formula, space group, functional, remark, result
BCl₃Cs, "Pnnm, No. 58", r2SCAN with spin–orbit coupling, -, hole-band spin splitting 0.00 meV; linear spin-splitting coefficient for holes 0.00 eV Å; magnitude of the conduction-band spin splitting 0.00 meV; spin-splitting coefficient αCB 0.00 eV Å
FeGaInO₄, "Imma, No. 74", r2SCAN+U, -, total magnetic moment per atom 0.00 μ_B/atom
C₁₀H₁₃N₅OS, "C2, No. 5", r2SCAN with spin–orbit coupling, -, hole-band spin splitting 0.00 meV; magnitude of the conduction-band spin splitting 0.00 meV
C₁₅H₁₆ClN₃O₄, "P1̄, No. 2", r2SCAN+rVV10, -, average QTAIM atomic volume of C 10.3 Å^3; average QTAIM atomic volume of H 6.0 Å^3; average QTAIM atomic volume of O 17.2 Å^3; average QTAIM atomic volume of N 12.4 Å^3; average QTAIM atomic volume of Cl 5.5 Å^3
BaPd3Zn2, P6/mmm, r²SCAN, "metallic, and in good metals electrons carry most of the heat", electronic contribution to the thermal conductivity at 300 K (Wiedemann–Franz law) 74 W/(m·K); B/G 2.19; longitudinal acoustic velocity 4.27 km/s; shear wave velocity 2.28 km/s; average sound velocity 2.55 km/s; Debye temperature (ΘD) 284 K; minimum lattice thermal conductivity κ_min 0.69 W/(m·K)
Cl₅Cs₂FV, "I4mm, No. 107", r2SCAN+U+rVV10, -, electron effective mass for density of states calculations 9.5 m_0; effective density of states at the conduction band edge at 300 K 7.3e+20 cm⁻³; energy offset of the next same-spin conduction band 0.00 eV; effective hole mass 13 m_0; density-of-states mass md* for holes 7.6 m_0; effective valence band density of states (300 K) 5.2e+20 cm⁻³
Cu₅Mg₆Rh, "Cmmm, No. 65", r²SCAN, -, number of electrons in occupied 4d states per Rh atom 9.0; mean energy of the filled rhodium 4d states measured from the Fermi level -2.10 eV; number of electrons in occupied 3d states per Cu atom 9.9; mean energy of the filled copper 3d states measured from the Fermi level -3.16 eV
AgGa6Al5, C2/m, r²SCAN, -, crystal density 5.27 g/cm³
O₈ScV₂Y, "I4̄m2, No. 119", r²SCAN, -, principal EFG component Vzz at the Y site 7.80 ×10²¹ V/m²; asymmetry parameter η of the Y EFG tensor 0.00; principal EFG component Vzz at the Sc site 2.17 ×10²¹ V/m²; asymmetry parameter η of the Sc EFG tensor 0.00; magnitude of CQ(Sc) 11.5 MHz; Sc NQR frequency ν_NQR (highest line) 2.47 MHz
In2HfF6, C2/m, r2SCAN+rVV10, -, density-of-states mass md* for holes 1.1 m_0; effective valence band density of states (300 K) 2.8e+19 cm⁻³; ΔE(VB1–VB2) 2.46 eV
SrZnSn3, I4mm, r²SCAN, -, 4d-projected local density of states at the Fermi level per eV per strontium atom 0.22; 3d-projected local density of states at the Fermi level per eV per zinc atom 0.012; 5s-projected local density of states at the Fermi level per eV per tin atom 0.058; 5p-projected local density of states at the Fermi level per eV per tin atom 0.38
C₅H₄CuO₄, "P4₁2₁2, No. 92", r2SCAN+rVV10, -, electron effective mass in the ab plane 15 m_0